Simulation summary

r2SCAN meta-GGA run on HfTiGa4 [I-4m2], (116) surface finished: work function = 4.37 eV